First-principles data

| Formula | Symmetry | Case | Functional | Remark | Result |
|---|---|---|---|---|---|
| otherwise adsorbate-free Ge(001)-(2×1) | - | reaction SnH2* → Sn* + H2(g) (elimination from an adsorbed fragment; the group's H leaves with one of its own H atoms) bridging the two atoms of one dimer (Ge and Ge), A = 2.56 nm² per surface cell | r²SCAN+rVV10 | not checked against measurements; the surface rearranged as it relaxed | reaction energy including product desorption 0.01 eV; pre-desorption reaction energy (to adsorbed products) -0.05 eV; product desorption energy 0.07 eV |
| gas-phase oxidative addition Mo(EtCp)2 + HCl → MoH(EtCp)2Cl | - | - | ωB97X-D3(BJ) | - | first reactant's Hirshfeld charge on molybdenum 0.36 e; length of the chlorine–hydrogen bond that reacts in the second reactant 1.28 Å; Mayer bond order of the reacting Cl-H bond in the second reactant 0.99; Hirshfeld charge on Cl in the second reactant -0.13 e |
| acetylacetone (enol) adsorbed on AlN(10-10), with one NH2 on each top Al and one H on each top N | - | non-dissociative adsorption, θ = 1.08 nm⁻² | RPBE-D3//r²SCAN+rVV10 | not checked against measurements; at best metastable, as a reacted form is lower in r2SCAN+rVV10 | ΔE_ads (negative means binding) -0.52 eV |
| HfN | No. 225 | freestanding nanowire (growth direction [110], diameter 1.05 nm), 24 atoms per unit cell, composition Hf12N12 | r²SCAN | - | fractional coordination loss 1 − ⟨Z⟩/Z_bulk of the ideal cut (neighbors within 2.7 Å) 21 %; ratio of undercoordinated to total atoms Nuc/N_tot for the ideal bulk truncation 58 % |
| (Y, Al) co-substituted perovskite BaTiO3 (1 Y on Ba sites and 1 Al on Ti sites per 8 formula units) | - | stress-free SQS, one configuration, sp. gr. Cm, pseudocubic c ≥ b ≥ a | r²SCAN+rVV10 | not checked against measurements; includes local shifts around the defects | average polar displacement of Ti along a 0.036 Å; mean polar off-centring of titanium along the b axis 0.036 Å; avg. Ti polar shift ∥ c 0.124 Å |
| gaseous PbO | - | name: lead monoxide | binary-encounter-Bethe (BEB) theory on Hartree-Fock orbitals with an ωB97M-V threshold | not checked against measurements; its ionization threshold is unsure; too low, as an outer core shell is left out | electron collisional ionisation rate coefficient in a Maxwellian plasma with kT_e = 2 eV 3.8e-16 m³/s; electron collisional ionisation rate coefficient in a Maxwellian plasma with kT_e = 3 eV 2.5e-15 m³/s; electron collisional ionisation rate coefficient in a Maxwellian plasma with kT_e = 5 eV 1.3e-14 m³/s |
| hydroxylated SnO2(110) surface of rutile carrying 4.7 terminal plus 4.7 bridging OH per nm² | - | Ga atom (in CH3Ga; bonded to C, and to 4 O of the surface) of the adsorbed product of the step O-H* + O-GaMe2* → (O)2GaMe* + CH4 (earlier: GaMe3 binds at O-H and loses Me as CH4), surface coverage 0.78 nm⁻² | r²SCAN on r²SCAN+rVV10 geometries | the product may have lower forms | ground-state q_Bader(Ga) 1.72 e; atoms-in-molecules (AIM) charge on Ga with the core vacancy present and its charge counted 2.04 e; core-hole-induced increase in the adsorbate's Bader electron count (overestimates CT) 0.45 |
| reaction Zr(CH3)Cp2* → Zr(CH3)(Cp)* + (Cp)* on Al-terminated D023-ZrAl3(110) | - | - | rev-vdW-DF2 | the barrier may be far too high, as the path may not begin at the reactant's lowest pose | TS Zr···C distance (bond cleavage) 3.48 Å; ν‡ (magnitude of the imaginary frequency, fixed slab) 16 cm⁻¹; net Bader charge of the adsorbate at the transition state -0.80 e; ΔE_ZPE‡ for the forward reaction -0.08 eV |
| FeF3(01-12) (5-fold-coordinated site) | - | reaction Fe* + 3 F* + 2 Hacac(g) → Fe vacancy + FeF(acac)2(g) + 2 HF(g) at a top Fe atom (originally bonded to 5 F), surface area of 1.33 nm² per cell | ωB97M-V//r²SCAN+rVV10 | r2SCAN+rVV10 missed its lab check on which materials etch | ΔE_rxn per atom removed (overall reaction) 3.61 eV |
| TeO2 (amorphous) | - | reaction Te-O + H2O → Te-OH + H-O of one molecule with one Te-O bond, for one representative 1.86 Å Te–O bond, attacked Te coordinated by 4 O, leaving O by 2 Te, Te–O–Te angle 156° | r²SCAN+rVV10 | not checked against measurements; a learned potential made the glass | reactant complex energy with respect to the isolated molecule and the empty glass -0.43 eV |
| polar Pca2_1 Hf0.5Zr0.5O2(001) slab between the O faces of two RuO2(100) electrodes shorted together | - | 8 cation planes thick, ordered alloy, rutile RuO2 strained to fit the film, abrupt single-domain model, polarization counted from cubic fluorite, with 1/2 H added for each outermost cation at its top interface, polarized toward the top interface | spin-polarized r²SCAN+rVV10 on geometries relaxed without spin | not checked against measurements; an electrode reconstructed; an energy is sensitive to spin; the reference film became distorted at an interface; includes any change in the interface's reconstruction | H uptake energy of the interface relative to the stoichiometric interface and H2 at 0 K, uncorrected -0.71 eV per H added |
| gaseous RuMe(CO) | - | name: carbonyl(methyl)ruthenium | G0W0@ωB97X-D3(BJ)//ωB97X-D3(BJ) | not checked against measurements | binding energy of occupied level 1, counted from the highest, with levels of like energy grouped 7.5 eV; binding energy of occupied level 2, counted from the highest, with levels of like energy grouped 8.0 eV; binding energy of occupied level 3, counted from the highest, with levels of like energy grouped 8.2 eV; binding energy of occupied level 4, counted from the highest, with levels of like energy grouped 8.5 eV; binding energy of occupied level 5, counted from the highest, with levels of like energy grouped 8.9 eV; binding energy of occupied level 6, counted from the highest, with levels of like energy grouped 10.1 eV |
| orthorhombic Hf0.5Zr0.5O2(100)/amorphous SiO2 stack | - | O atom (bonded to 2 Zr at 2.11 to 2.41 Å and 2 Hf at 2.16 to 2.27 Å; 2.2 Å from the defect's centre; 5.1 Å into the orthorhombic Hf0.5Zr0.5O2 from the interface) at an O vacancy (charge +2; 5.9 Å into the orthorhombic Hf0.5Zr0.5O2 from the interface) in a stack | HSE06 | one small model of the interface; the alloy is an ordered stand-in | ground-state O partial charge from intrinsic atomic orbitals -0.82 e |
| WC | No. 187 | WC prototype, isotropic in-plane tensile strain in (0001), out-of-plane dimension relaxed | GGA-PBEsol | not checked against measurements; in r2SCAN an instability sets in before the peak | ideal biaxial tensile strength σid (first peak in true stress) 72.3 GPa; in-plane equibiaxial strain ΔL/L0 at the stress peak 18 % |
| hydroxylated m-HfO2(-111) with terminal and bridging OH coverages of 2.3 and 2.3 nm⁻² | - | C atom (in C11H19O2; bonded to 3 H and C; one of 6 alike) of reacted 2,2,6,6-tetramethyl-3,5-heptanedione (enol) (split into C11H19O2 (on Hf) and H (on O)), surface coverage 0.57 nm⁻² | PBEsol ΔSCF on r²SCAN+rVV10 geometries | its lab check passed, but had no case like this; other products may be lower | C 1s core ionization energy (relative to the vacuum level of the surface with no adsorbate, calibrated using one experimental peak) 289.89 eV |
| α-cristobalite SiO2(101) with a single-silanol surface concentration of 4.9 × 10¹⁴ cm⁻² | - | reaction O-SiH2(SiH3)* + NH3 → O-SiH2(NH2)* + SiH4 (co-reactant's ligand exchange; following O-H* + Si3H8 → O-SiH2(SiH3)* + SiH4; the grafted Si is bonded to one O of the surface), in-plane supercell area of 1.63 nm² | r²SCAN+rVV10 | this method missed its lab check on barriers; a higher saddle may lie on the way | activation energy from the adsorbed state 1.64 eV; E(TS) − E(separated reactants) 0.85 eV; reverse barrier height measured from the adsorbed product state 1.71 eV |